Simulation summary

1. amorphous InGaZnO4 (cooled at 3 K/ps), Zn atom (bonded to 3 O; to 4 O without the defect; 2.19 Å from the defect) at an O vacancy (charge +2; the missing O was bonded to 1 Ga and 2 Zn; nearest metals Zn at 2.2 Å, Ga at 2.7 Å, Zn at 2.8 Å, Zn at 3.0 Å and Ga at 3.5 Å): LAK on r²SCAN geometries (remark: such values missed their lab check; a learned potential made the glass; includes a lasting rearrangement of the glass) QCC C_Q for Zn-67 49.3 MHz